| compound | symmetry | system | method | remark | surface energy σ [J m-2] |
|---|---|---|---|---|---|
| trigonal Fe$_{2}$Zn | P$\bar{3}$m1 | (10$\bar{1}$0)-oriented surface | r2SCAN meta-GGA | - | 2.09 |
| hexagonal Ti$_{2}$Co$_{12}$P$_{7}$ | P$\bar{6}$ | (11$\bar{2}$1)-oriented surface | r2SCAN meta-GGA | - | 2.12 |
| orthorhombic Nb$_{2}$Pd | Fmmm | (010)-oriented surface | r2SCAN meta-GGA | - | 2.26 |
| tetragonal CaPbTe$_{2}$ | P4/mmm | (110)-oriented surface | r2SCAN meta-GGA | - | 0.28 |
| stannite Ag$_{2}$ZnSnS$_{4}$ | - | (103)-oriented surface | r2SCAN meta-GGA | - | 0.48 |
| rhombohedral Sr$_{14}$Sn$_{3}$As$_{12}$ | R3 | (12$\bar{3}$2)-oriented surface | r²SCAN+rVV10 | may be polar | 0.83 |
| C15 LaMg2 | Fd-3m | (331) surface | r2SCAN meta-GGA | - | 0.94 |
| orthorhombic Ca$_{2}$NbO$_{4}$ | Pbam | (111)-oriented surface | r2SCAN meta-GGA | - | 0.97 |